The (11$\bar{2}$0) facet of CaZnSbH in R3m (thickness t = 8.6 Å) was studied in mBEEF, where its electron affinity χ equals 2.92 eV.
An ultrathin sheet of InSnCrF$_6$ in P3 (1 ML) was studied in vdW-DF (remark: doubtful), where its electron affinity χ equals 5.49 eV.
Within r2SCAN+D3(BJ), an ultrathin sheet of ordered BiOBr$_{0.5}$I$_{0.5}$ in P4mm (2L) (remark: doubtful) is found to have an electron affinity χ of 4.98 eV.
The (100) facet of ordered ZnSn$_{0.5}$Si$_{0.5}$As$_2$ in I$\bar{4}$2m (thickness t = 11.4 Å) was studied in r2SCAN, where its electron affinity χ equals 4.71 eV.
The (100) facet of ordered GaP$_{0.8}$As$_{0.2}$ in I$\bar{4}$m2 (thickness t = 3.9 Å) was studied in r2SCAN, where its electron affinity χ equals 3.60 eV.
The (010) facet of ordered In$_{0.5}$Al$_{0.5}$As$_{0.25}$Sb$_{0.75}$ in P1 (thickness t = 8.8 Å) was studied in HSE12s, where its electron affinity χ equals 3.85 eV.
The (11$\bar{2}$0) facet of MgAs$_2$O$_6$ in P$\bar{3}$1m (thickness t = 4.8 Å) was studied in r2SCAN, where its electron affinity χ equals 5.45 eV.
Within HSE06, the (11$\bar{2}$0) facet of Ga$_3$BN$_2$P$_2$ in P3m1 (thickness t = 8.3 Å) is found to have an electron affinity χ of 3.85 eV.
The (100) facet of ordered In$_{0.5}$Ga$_{0.25}$Al$_{0.25}$Te in I$\bar{4}$2m (thickness t = 16.6 Å) was studied in r2SCAN (remark: doubtful: the cells may differ in a second way, such as a distortion that only some of them made, so their differences needn't come from the stated change), where its electron affinity χ equals 4.74 eV.
Within PBEsol+D3, the (10-10) surface of Cs2InBiI6 in R-3, #148 (10.2 Å film) is found to have an electron affinity χ of 4.04 eV.
The (100) facet of Rb$_2$NiSb$_2$ in Cmcm (thickness t = 7.3 Å) was studied in vdW-DF3-opt1, where its electron affinity χ equals 2.10 eV.
The (100) facet of Cs$_2$NbSeCl$_5$ in I4mm (thickness t = 14.6 Å) was studied in r2SCAN, where its electron affinity χ equals 4.61 eV.
Within rev-vdW-DF2, an ultrathin sheet of BaSbSe$_2$F in P2$_1$/c (1 ML) is found to have an electron affinity χ of 4.27 eV.
The (100) facet of BeHgZnS$_3$ in Imm2 (thickness t = 5.6 Å) was studied in r2SCAN, where its electron affinity χ equals 4.04 eV.
Within HISS, a sheet of Mo4S5Se2Te (remark: doubtful) is found to have an electron affinity χ of 3.80 eV.
A (101)-oriented slab of CaCl$_2$ (about 14 Å thick, with fluorine in place of the outermost chlorine) was studied in r2SCAN, where its electron affinity χ equals 0.69 eV.
Within r2SCAN+rVV10, the (11$\bar{2}$0) facet of ordered In$_{1.5}$Al$_{0.5}$O$_3$ in P$\bar{6}$m2 (thickness t = 3.4 Å) is found to have an electron affinity χ of 4.69 eV.
Within HSE12s, the (010) facet of K$_2$HSBr in P2$_1$/m (thickness t = 12.0 Å) is found to have an electron affinity χ of 1.52 eV.
The (010) facet of SrMgZn$_2$F$_8$ in Cmmm (thickness t = 10.6 Å) was studied in vdW-DF3-opt1, where its electron affinity χ equals 3.47 eV.
The (100) facet of CuAsSe$_2$ in Pna2$_1$ (thickness t = 7.6 Å) was studied in HSE06, where its electron affinity χ equals 4.44 eV.
The (010) facet of ordered HgSe$_{0.6}$Te$_{0.4}$ in Imm2 (thickness t = 11.1 Å) was studied in r2SCAN, where its electron affinity χ equals 4.78 eV.
The (10$\bar{1}$0) facet of CdSn$_3$Se$_4$ in R$\bar{3}$m (thickness t = 6.0 Å) was studied in r2SCAN, where its electron affinity χ equals 4.67 eV.
Within MGGAC, an ultrathin sheet of ordered GeSe$_{0.5}$Te$_{0.5}$ in R3m (1 ML) (remark: doubtful) is found to have an electron affinity χ of 3.45 eV.
An ultrathin sheet of SnSe$_5$ in C2/m (4L) was studied in TASK, where its electron affinity χ equals 4.90 eV.